Calculated properties

compound & symmetry & case & functional & remark & result \\
\hline
indium gallium selenide In₃GaSe₄ & Cm, no. 8 & isolated sheet, 1 layer & PBEsol+D3 & doubtful & ionization potential 6.0 eV \\
AlGa₃N₃P & P3m1, no. 156 & - & PBE+D3(BJ) & - & density of states within about 0.4 eV of the Fermi level 0.064 states/eV per atom \\
rock-salt aluminum nitride(110) slab & - & 7.2 Å film & SevenNet-l3i5 (machine-learned potential) & - & surface energy 3.1 J/m² \\
WMoGe2Si2 & Cmmm & (010) surface, 4.0 Å film & PBE & - & density of states within about 0.2 eV of the Fermi level 1.133 states/eV per atom \\